Calculated properties

Ge, defect pair of a substitutional P dopant and a substitutional P dopant (P_Ge–P_Ge), global-minimum configuration found for each charge state
functional: DFT-HSE06
remark: the pair may not be bound
V_rel (q = +2, E_F = VBM): -5.5 Å3
ΔV_rel (q = +2, E_F = E_C): 10.7 Å3
∂E^f/∂ε_biax, (001) plane, tensile ε > 0, q = +2, E_F = VBM: 32 meV/%
strain derivative of the defect formation energy for uniaxial stress along [110] (tensile strain positive), charge state +2, E_F at the VBM, minimum over defect orientations: 15 meV/%
max. dE_f/dε over orientations (uniaxial stress ∥ [110], tensile ε > 0, q = +2, E_F = E_VBM): 17 meV/%

NH2 adsorbed on Ru(0001) bearing a monolayer H overlayer in fcc hollows, adsorbed without dissociation, 0.99/nm²
functional: RPBE
remark: not checked against measurements; at best metastable, as a reacted form is lower in r2SCAN+rVV10; a bond of the surface opens
adsorption energy, negative when adsorption is favourable: -1.54 eV

reaction 6 Al(CH3CH(CH2)CH3)3(g) + Ru(tmm)(CO)3(g) → RuAl6(s) + 7 CH3CH(CH3)CH3(g) + 12 CH3C(CH2)CH3(g) + 3 CO(g) + H2(g), tmm: trimethylenemethane
functional: CCSD(T) with measured sublimation enthalpies and rev-vdW-DF2's formation energy of the solid
change in enthalpy on reaction, ΔH, at 298 K: 0.84 eV

adsorbed Co cluster of size n = 5 on Rh(111), most stable configuration found, no reaction with the surface
functional: r2SCAN+rVV10
remark: this method missed its lab check; the slab's magnetism may be an artefact
average adatom–adatom binding energy per atom of the cluster, isolated-adatom reference (positive = attractive): 0.47 eV
single-atom removal energy, referenced to an isolated adatom on the surface: 0.76 eV
E_b/n relative to isolated gas-phase atoms (positive = bound): 4.28 eV
E_frag (3 + 2 atoms, fragments adsorbed): 1.05 eV

α-cristobalite SiO2 (101) with silanol number α_OH = 4.9 nm⁻² (single silanols), N atom (in H2HfI2N; bonded to 2 H and Hf; accepting an H bond from O) of the adsorbed product of the step O-HfI3* + NH3 → O-HfI2(NH2)* + HI (earlier: HfI4 binds at O-H and loses I as HI), surface coverage 0.61 nm⁻²
functional: r2SCAN ΔSCF on r2SCAN+rVV10 geometries
remark: its lab check passed, but had no case like this; the product may have lower forms
N 1s core ionization energy (relative to the vacuum level of the surface with no adsorbate, calibrated using one experimental peak): 403.84 eV

amorphous indium gallium zinc oxide with an atomic ratio of In:Ga:Zn = 4:2:3, In atom (neighbours O at 2.06, 2.10, 2.11, 2.13 and 2.20 Å; nearest metal In at 3.13 Å; 5.08 Å from the defect) at an O vacancy (charge +1; the missing O was bonded to 1 In, 1 Ga and 1 Zn; nearest metals Ga at 1.9 Å, Zn at 2.3 Å, In at 2.6 Å, Zn at 3.0 Å and In at 3.5 Å)
functional: HSE06 on r2SCAN geometries
remark: not checked against measurements; a learned potential made the glass; it may ionize in a larger cell; this method's Ga and In couplings were 30 to 70% too small in two measured radicals; the isotropic part lacks core polarization; this form is never the stable one in HSE06
¹¹⁵In isotropic hyperfine coupling constant: 56.4 MHz
¹¹⁵In A-tensor principal value (smallest by absolute value): 54.5 MHz
¹¹⁵In hyperfine coupling tensor principal component (intermediate in magnitude): 54.7 MHz
largest-magnitude principal value of the ¹¹⁵In hyperfine tensor: 60.2 MHz

Si3H8(a) → SiH3SiH2SiH2(a) + H(a) on the Si-terminated (110) face of Mo3Si
functional: harmonic transition-state theory on r2SCAN+rVV10//rev-vdW-DF2
remark: the same calculation in rev-vdW-DF2 missed its lab check on barriers; an adsorbate has partly split; it probably has a faster way to split
300 °C reverse rate constant per site at unit coverages, log10(k/s⁻¹): 10.6

single La impurity in OSG (SiCOH) with a CH3/Si ratio of 1, q = +1, E_F = E_g/2 above the VBM, average of the lowest-energy sites of all cells
functional: DD-PBE0 on r2SCAN geometries
remark: not checked against measurements; the glass is a bond-switching model
solution energy relative to a free La atom: -4.43 eV

Y- and Ta-codoped o-Hf0.5Zr0.5O2 (Pca2₁), Y at 3.12% and Ta at 3.12% of the cation sublattice, zero pressure, single Hf15Zr15YTaO64 SQS realization, lowest switching path found with all atoms free to move independently, 32 f.u.
functional: DFT (LDA)
remark: not checked against measurements
activation barrier for ferroelectric switching: 43.6 meV per formula unit

HCl attack on a Ga(OH)2(H2O)-AsH2 cluster representing GaAs with Ga–As bond rupture in aqueous medium, extra explicit H2O: 3, etchant: 1 mol/L, preassociated, pathway: direct, no adduct
functional: LC-ωPBE-D3(BJ)/SMD//B3LYP-D4
remark: this method missed its lab check; a lower path may exist; the metal has fewer neighbors than in many solids, so may react far more easily than its film; the metal may hold too few waters; ωB97M-V's barriers on metals are below measured ones
activation free energy at 25 °C (largest rise from the reactants or any earlier minimum, on or off the pathway): 80.3 kJ mol⁻¹
log10 k (Eyring, per bond, k in s⁻¹, 25 °C, 1 M preassociated etchant): -1.3

bare TiN(100) versus amorphous SiO2 with 4.1 OH per nm², initial uptake of tetrakis(dimethylamido)molybdenum after the inhibitor acetylacetone (enol) (100 Pa; a layer with a one-molecule gap in each cell wherever it stays), precursor at 10 Pa
functional: transition-state theory on optB88-vdW//r2SCAN+rVV10 (no better than guessing on published processes)
remark: r2SCAN+rVV10 missed its lab check on sticking probabilities; first steps on ideal surfaces, not a film's selectivity; one patch of a glass that a learned potential made; the slab has a lower form; this approach missed its lab check on selectivity; uptake on SiO2 may be too high; uptake on TiN(100) is rough
log₁₀(r(TiN(100))/r(SiO2)), T = 150 °C: -31.5
log₁₀(r(TiN(100))/r(SiO2)), T = 250 °C: -27.5
log₁₀(r(TiN(100))/r(SiO2)), T = 350 °C: -25.4

amorphous In-Ga-Zn oxide (In:Ga:Zn = 4:1:1), In atom (bonded to 5 O and 1 H; to 5 O without the defect; 2.09 Å from the defect) at interstitial H (charge -1; as H on metal; nearest metals In at 1.9 Å, In at 2.1 Å, In at 2.9 Å, In at 3.0 Å and Zn at 3.4 Å)
functional: DFT-r2SCAN
remark: not checked against measurements; a learned potential made the glass; usually not the lowest form at this charge; without the cell's charged background, about 0.2 eV higher per unit of positive charge; with the core hole its sign may differ
initial-state ΔBE(In 1s) vs. the In mean in the defect-free film: 0.14 eV
ΔE_B(In 1s, initial state) with respect to the same site in the defect-free cell: -0.41 eV

heavily silicon-doped In2O3 (Ia-3) with 6.25% indium-site substitution (1.9×10²¹ cm⁻³), uncharged dopants in a regular array, each next to 6 oxygen atoms, r2SCAN lattice as before doping, point symmetry -3 at the dopant, SOC ignored
functional: LAK on r2SCAN geometries
remark: the same calculation in HSE06 missed its lab check; another form is close in energy, and other methods may prefer it
BM shift (undoped host, RBA, same electron density n): 1.680 eV
rigid-band electron optical effective mass of the undoped host at equal carrier density: 0.463 m0
unscreened Drude plasma frequency of the pure host with equivalent rigid-band electron doping: 2.39 eV

amorphous indium gallium zinc oxide with an atomic ratio of In:Ga:Zn = 1:4:1, O atom (bonded to 3 Ga; 3.79 Å from the defect) (the 2nd highest in coupling of 3 such) at interstitial H (charge -1; as a hydroxyl; nearest metals Ga at 2.4 Å, In at 2.4 Å, Ga at 2.6 Å, Ga at 2.7 Å and Ga at 3.3 Å)
functional: DFT-r2SCAN
remark: such values missed their lab check; a learned potential made the glass; metals trap two of the electrons, and in HSE06 such forms are almost never as stable as charge +1; includes a lasting rearrangement of the glass
¹⁷O C_Q: 5.12 MHz
asymmetry parameter η of the electric field gradient tensor: 0.28

InGaZnO4 in the amorphous phase, In atom (bonded to 6 O; 3.71 Å from the defect) at an O vacancy holding one H (charge +1; as H on metal; the missing O was bonded to 1 In, 1 Ga and 2 Zn; nearest metals Ga at 2.0 Å, Zn at 2.2 Å, Zn at 2.4 Å, In at 3.0 Å and Ga at 3.1 Å)
functional: LAK on r2SCAN geometries
remark: such values missed their lab check, which had only other elements; a learned potential made the glass
¹¹⁵In quadrupolar coupling constant C_Q: -152 MHz

amorphous indium gallium zinc oxide with an atomic ratio of In:Ga:Zn = 2:2:1, O atom (of a hydroxyl; neighbours Zn at 1.91 Å (which has 4 O), Ga at 1.98 Å (5 O), Zn at 2.46 Å (5 O); H at 0.995 Å; 1.0 Å from the defect) at interstitial H (charge -1; as a hydroxyl; nearest metals Zn at 2.3 Å, Zn at 2.4 Å, Ga at 2.7 Å, Zn at 2.7 Å and Ga at 2.7 Å)
functional: DFT-r2SCAN
remark: such values missed their lab check; a learned potential made the glass; the structure isn't a minimum in HSE06; metals trap two of the electrons, and in HSE06 such forms are almost never as stable as charge +1; the sign means little, as η is near 1
¹⁷O C_Q: 5.03 MHz
asymmetry parameter η of the electric field gradient tensor: 0.90

hexagonal wurtzite AlN(0001) slab between the Ti-terminated (111) surfaces of two TiC electrodes shorted together, 8 cation planes thick, rock-salt TiC strained to fit the film, abrupt single-domain model, at the interface that the polarization points toward
functional: r2SCAN+rVV10
remark: not checked against measurements; the film reconstructed here
height of the first electrode layer above the film's outermost cations: 2.35 Å
buckling of the first electrode layer: 0.00 Å
Bader charge summed over the near half of the electrode, per interface area: 3.89 e/nm²
average atoms-in-molecules (AIM) charge q(N) of the film's outermost nitrogen: -2.42 e
maximum vertical offset Δz of the film's N from its outermost cations (positive toward the electrode): -0.64 Å

gas-phase reaction PHMe2 → PMe2 + H
functional: PBE0-D3(BJ)
bond dissociation enthalpy (BDE) at 298 K: 320.0 kJ mol⁻¹
reaction entropy at 298 K and 1 bar: 115 J/(mol K)

gaseous Zr(NMe2)3, name: tris(dimethylamido)zirconium
functional: binary-encounter-Bethe (BEB) theory on Hartree-Fock orbitals with an ωB97M-V threshold
remark: not checked against measurements; Hartree-Fock's electronic state may differ from DFT's
total electron ionization cross section at 50 eV: 26.9 Å²
total electron ionization cross section at 70 eV: 28.4 Å²
total electron ionization cross section at 100 eV: 27.6 Å²
total electron ionization cross section at 200 eV: 21.9 Å²
total electron ionization cross section at 500 eV: 12.8 Å²
total electron ionization cross section at 1000 eV: 7.78 Å²

Cu2YLiP2 in P-3m1, r2SCAN-relaxed structure
functional: LAK
specific Sharvin conductance, (0001) plane: 0.0765 ×10¹⁵ S/m²
specific Sharvin conductance, (10-10) plane: 0.0734 ×10¹⁵ S/m²
specific Sharvin conductance, (11-20) plane: 0.0727 ×10¹⁵ S/m²
specific Sharvin conductance, (10-11) plane: 0.0728 ×10¹⁵ S/m²

Cl-terminated Si(001)-(2×1), reaction PH3(g) + Cl* → PH2* + HCl(g) (exchange with a surface group; the two bonds swap partners) at a surface Ge atom next to Ge, 2.36 nm² simulation cell
functional: r2SCAN+rVV10
remark: not checked against measurements
adsorption energy before reaction, E(adsorbed) − E(separated): -0.13 eV
ΔE_rxn from the separated reactants to the separated products: 0.17 eV
reaction energy to the adsorbed product state, referenced to the separated reactants, before desorption: 0.43 eV

gaseous HfOI2, name: diiodooxohafnium
functional: ωB97X-D3(BJ)
ZPE: 0.101 eV

the product complex of the gas-phase ligand exchange ZrF4 + Al(C2H5)3 → Zr(C2H5)F3 + Al(C2H5)2F, singlet
functional: ωB97X-D3(BJ)
r(Al–F) for the bond made in the reaction: 1.82 Å
Mayer bond order for the aluminum–fluorine bond established in the course of the reaction: 0.59

amorphous In-Ga oxide (In:Ga = 1:1), O atom (neighbours In at 2.16 Å (which has 6 O), In at 2.16 Å (6 O), In at 2.22 Å (5 O), In at 2.32 Å (4 O); 3.7 Å from the defect) at an O vacancy (charge 0; the missing O was bonded to 4 In; nearest metals In at 1.7 Å, In at 2.1 Å, In at 2.5 Å, In at 2.6 Å and Ga at 3.8 Å), 1 eV broadening, energy scale calibrated to ZnO's measured peak
functional: LAK with a full core hole on r2SCAN geometries
remark: such values missed their lab check; a learned potential made the glass; includes a lasting rearrangement of the glass
O K-edge onset energy (σ = 0.25 Mb): 531.42 eV
normalized first moment of the O K-edge XAS spectrum over 528–548 eV: 538.37 eV
energy of the 1st of 3 peaks in the oxygen K-edge X-ray absorption spectrum: 533.3 eV
energy of the 2nd of 3 peaks in the O K-edge XANES: 535.9 eV
O K-edge absorption peak energy (3rd of 3 peaks): 541.0 eV